r2SCAN meta-GGA run on La2Ga4O9 (No. 55) finished: computed least direct gap = 3.51 eV
HSE06+SOC run on ZrSnTe (No. 129) finished: undoped conductivity over relaxation time (a, 300 K) = 110 ×10¹⁸ per Ω m s, undoped conductivity over relaxation time (a, 600 K) = 160 ×10¹⁸ per Ω m s, undoped conductivity over relaxation time (a, 900 K) = 210 ×10¹⁸ per Ω m s, undoped conductivity over relaxation time (c, 300 K) = 12 ×10¹⁸ per Ω m s, undoped conductivity over relaxation time (c, 600 K) = 15 ×10¹⁸ per Ω m s, undoped conductivity over relaxation time (c, 900 K) = 17 ×10¹⁸ per Ω m s
r2SCAN+U run on MnV2TeO7 (No. 2) finished: rms displacement along one axis at 298 K (Mn) = 0.086 Å, rms displacement along one axis at 298 K (V) = 0.071 Å, rms displacement along one axis at 298 K (Te) = 0.080 Å, rms displacement along one axis at 298 K (O) = 0.095 Å
r2SCAN meta-GGA run on Pb2ZrTiO6 (No. 99) finished: largest longitudinal e = 6.12 C/m², size of hydrostatic d = 29.9 pC/N, largest longitudinal g = 154 mV m/N, largest thickness coupling k2 = 37.1 %, largest shear thickness coupling k2 = 47.9 %
r2SCAN meta-GGA run on NaLuS2 (No. 166), at 600 K finished: median free path (heat carriers) = 8.8 nm, median speed (heat carriers) = 2.2 km/s, median lifetime (heat carriers) = 4.6 ps
HSE06+SOC run on cubic perovskite RbCaH3, electron carriers finished: Seebeck coefficient at 300 K (doping 1e+18 per cm³) = -497 μV/K, Seebeck coefficient at 300 K (doping 1e+19 per cm³) = -302 μV/K, Seebeck coefficient at 300 K (doping 1e+20 per cm³) = -126 μV/K, Seebeck coefficient at 300 K (doping 1e+21 per cm³) = -32 μV/K
r2SCAN meta-GGA run on La3Y2Ga3O12 (No. 230) finished: highest phonon frequency = 685 cm-1, mean phonon frequency = 322 cm-1, Debye temperature of the mean phonon frequency = 618 K, widest phonon gap = 8 cm-1, zero point energy = 59.9 meV/atom, isochoric specific heat at 298 K = 0.401 J/(g K)
r2SCAN+SOC run on Ta2O5 (No. 55), electron carriers finished: Seebeck coefficient at 600 K (doping 1e+18 per cm³) = -618 μV/K, Seebeck coefficient at 600 K (doping 1e+19 per cm³) = -421 μV/K, Seebeck coefficient at 600 K (doping 1e+20 per cm³) = -234 μV/K, Seebeck coefficient at 600 K (doping 1e+21 per cm³) = -96 μV/K